DFT results

Task: estimate the r2SCAN+rVV10 result for LaY3Se4 (space group No. 194) (remark: metallic, and in good metals electrons carry most of the heat).
Answer: Wiedemann–Franz estimate of the electron thermal conductivity in r2SCAN at 300 K 11 W/mK, ratio of bulk to shear moduli (K/G) 2.16, speed of longitudinal sound waves 4.68 km/s, sound velocity v_T (shear mode) 2.51 km/s, average sound speed v_avg 2.80 km/s, θ_D 286 K and lower limit of lattice thermal conductivity 0.63 W/mK

Q: What does DFT (r2SCAN) give for HfIrCu4 (space group F-43m) (remark: metallic, and in good metals electrons carry most of the heat)?
A: The electronic contribution to the thermal conductivity at 300 K (Wiedemann–Franz law) is 20 W/mK, the ratio of bulk to shear moduli (K/G) is 2.78, the speed of longitudinal sound waves is 4.74 km/s, the sound velocity v_T (shear mode) is 2.34 km/s, the average sound speed v_avg is 2.62 km/s, the θ_D is 332 K and the lower limit of lattice thermal conductivity is 0.94 W/mK.